At the PBEsol on r2SCAN+rVV10 geometries level, a free-standing (011) film of 5 cation layers cut from polar orthorhombic (Pmn21) HfO2 (indexed on a 3.4 × 5.1 × 3.8 Å cell, with 2 H2O taken up on each face per 43 Å² cell, faces named by its polarization as cut) (remark: the same calculation in r2SCAN+rVV10 missed its lab check; the film left that phase as it relaxed, and what it became depends on the search; rough, as the bare film leaves this phase) shows an energy change from the bare film (per H2O taken up, negative if favorable) of -1.379 eV.